Computed values

We ran DFT (r2SCAN) on the (100) face of ScRhAu2 [I-4m2] (8.1 Å slab) and found that its mean distance to the closest neighbouring atom is 2.729 Å, its vertical distance between the film's topmost and bottommost nuclei is 6.332 Å and its shortest interatomic distance is 2.669 Å.